Task: estimate the RPBE result for ordered Sn0.5Ge0.25Si0.25 (11-20) in R3m (4.3-Å-thick slab passivated with hydrogen) (remark: doubtful: it includes the strain energy of another functional's geometry).
Answer: surface formation energy with respect to the bulk and H2 molecules 0.320 J/m²

Task: estimate the GFN1-xTB (tight binding) result for a neutral S vacancy defect (VS) (next to 3 Mo) in MoNbS2Se2 in P3m1 (24-atom host supercell).
Answer: DOS within ~0.4 eV of E_F 0.615 states/eV per atom